With DD-r2SCANH, we obtain for Zn substituting for Tl (next to 3 F and 3 O) in Tl3TeO3F3 (space group R3) (1 in 9) a calculated gap between filled and empty levels of 2.164 eV, a net spin moment of the cell of 1 μB and a largest spin moment on one atom of 0.293 μB.
Calculations on ScAg11O18 (space group P1) with r2SCAN0 yield a calculated widest gap near the Fermi level of 2.539 eV and a calculated gap between filled and empty levels of 2.539 eV.
Calculations on ordered Hf2.5Zr0.5AlC (space group Amm2) with r²SCAN yield an energy of formation of -0.71 eV per atom.
Calculations on ZrSe2 (space group Pca21) with WC yield a hole mass (harmonic mean over directions) of 0.280 m_e.